formula & symmetry & functional & elastic constant C33 [GPa] & elastic constant C44 [GPa] & Poisson's ratio (Hill average) & longitudinal speed of sound in a polycrystal [km/s] & transverse speed of sound in a polycrystal [km/s] & elastic Debye temperature [K] \\
\hline
AgTaO$_3$ & R-3c & PBEsol & 274.4 & 77.39 & 0.337 & 5.623 & 2.788 & 407.3 \\